PBEsol predicts that ordered CaAuAgSi1.5Ge0.5 [C2] has an energy of formation of -0.45 eV per atom.

PBEsol predicts that AuInGe2O6 [R3] has an elastic constant C33 of 222.9 GPa, an elastic constant C44 of 57.27 GPa, a Poisson's ratio (Hill average) of 0.314, a longitudinal speed of sound in a polycrystal of 5.419 km/s, a transverse speed of sound in a polycrystal of 2.822 km/s and an elastic Debye temperature of 425.4 K.